Calculated properties

| Compound | Symmetry | Functional | DD-r²SCANH direct–fundamental gap difference Eg,dir − Eg [eV] |
|---|---|---|---|
| monoclinic Ca2B2O5 | P2_1/c, #14 | DD-r2SCANH | 0.00 |
| rhombohedral KMg2Zn2P3 | R-3m, #166 | DD-r2SCANH with spin-orbit coupling | 0.00 |
| tetragonal SrBe2N2 | I4/mcm, #140 | DD-r2SCANH with spin-orbit coupling | 0.12 |
| cubic BaCl2 | Fm-3m, #225 | DD-r2SCANH with spin-orbit coupling | 0.05 |